| Formula | Symmetry | System | Functional | Remark | Fermi contact hyperfine coupling a_iso of ¹⁷O [MHz] | Anisotropic part b of the ¹⁷O hyperfine interaction (A∥ = a_iso + 2b) [MHz] | ¹⁷O NQCC [MHz] | ∫(ρ↑ − ρ↓) dV over the atom's Voronoi cell [electrons] |
|---|---|---|---|---|---|---|---|---|
| θ-Al2O3 | C2/m | fluorine incorporated on the oxygen sublattice neighboring hafnium incorporated on the aluminum sublattice, charge -1, spin 1/2, on the O site with 3 Al at a mean 1.83 Å and the Al site with 6 O at a mean 1.93 Å, about C1 symmetry, nucleus: O with 3 Al at 1.79 to 2.03 Å and 1 Hf at 2.19 Å, 2.19 Å from the atom with the most spin | PBEsol on HSE06 geometries | - | -11.7 | -6.61 | 1.83 | 0.057 |
| monoclinic ZrO2 | P21/c | chlorine incorporated on the oxygen sublattice neighboring tantalum incorporated on the zirconium sublattice, charge -1, spin 1/2, on the O site with 3 Zr at a mean 2.09 Å, about C1 symmetry, nucleus: O with 3 Zr at 2.08 to 2.27 Å and 1 Ta at 2.16 Å, 2.16 Å from the atom with the most spin | PBEsol on HSE06 geometries | this charge is never the stable one | 1.12 | -3.73 | -1.93 | 0.041 |